Formula & Space group & System & Method & Density of states within about 0.4 eV of the Fermi level [states/eV per atom] \\
\hline
Mg2Pd8Zn & P4/mmm & Au substituting for Mg, 12.5% Au & r²SCAN & 0.710 \\
ScTi15In4C8P4 & P3m1 & - & r²SCAN & 0.468 \\